First-principles data

r²SCAN predicts that orthorhombic WAlO₄ [Cmmm] (under biaxial strain of -1% in the (001) plane) has a lowest optical phonon at the zone centre (negative if imaginary) of 148.0 cm⁻¹.
HSE06 gives tetragonal Sr₃MgAg₂ [P4/mmm] a lowest optical phonon at the zone centre (negative if imaginary) of 45.78 cm⁻¹.
PET-MAD-S 1.6 (machine-learned potential) predicts that orthorhombic InAl₃P₂Sb₂ [Cmm2] has a lowest optical phonon at the zone centre (negative if imaginary) of 58.86 cm⁻¹, a mean lattice thermal conductivity at 300 K of 17.34 W/(m K) and a mean lattice thermal conductivity at 300 K with a single isotope of each element of 17.53 W/(m K).
HSE06 predicts that Ge3PbC4 [Pm] has a lowest optical phonon at the zone centre (negative if imaginary) of 20.96 cm⁻¹.